Calculated properties

Sc4Cu2AuAl (R-3m) by r2SCAN -> ρλ product along the least favorable axis 19.7 ×10⁻¹⁶ Ω m²
CrMnB3 (Cmcm) by r2SCAN -> ρλ product along the least favorable axis 40.5 ×10⁻¹⁶ Ω m²
Cu2GaSe2S (Cc) by r2SCAN -> ρλ product along the least favorable axis 31.7 ×10⁻¹⁶ Ω m²
Y8GeP3S4 (R-3m) by r2SCAN -> ρλ product along the least favorable axis 20.4 ×10⁻¹⁶ Ω m²